Computed values

Crystal & Case & Method & Remark & Result \\
\hline
adsorbate-free Pt(111) & one impact of a neutral 6.8 eV Xe atom, θi = 30° from the normal, impact parameters b1 = 0.68 Å and b2 = 1.95 Å (both top-layer Pt), Ts = 0 K, depth = 0 at the topmost host atom, negative above & r2SCAN molecular dynamics & one trajectory, not a mean & Ek(projectile) at t = 1.3 fs 6.86 eV; Ek(projectile) at t = 24 fs 6.91 eV; Ek(projectile) at t = 44.4 fs 6.87 eV; Ek(projectile) at t = 65 fs 6.46 eV; Ek(projectile) at t = 87.3 fs 3.90 eV; Ek(projectile) at t = 98 fs 1.58 eV \\
adsorbate-free W(110) & one impact of a neutral 25 eV Ar atom, incident at 90° to the surface plane, undeflected path 1.57 Å from one W and 1.69 Å from a second, both in the topmost layer, target temperature 0 K, depth increasing inward from the highest host atom & r2SCAN molecular dynamics & one trajectory, not a mean & Ek(projectile) at t = 35 fs 5.87 eV; Ek(projectile) at t = 61.9 fs 2.30 eV; Ek(projectile) at t = 78.2 fs 4.50 eV; Ek(projectile) at t = 91.7 fs 5.12 eV; Ek(projectile) at t = 117.5 fs 5.26 eV; Ek(projectile) at t = 130.5 fs 5.23 eV \\